HfSn$_{2}$GeO$_{8}$ (space group P2/m); rSCAN (remark: doubtful: it includes the strain energy of another functional's geometry); energy of mixing from HfSn3O8 and HfGe3O8 in the P2/m structure 18.42 meV/atom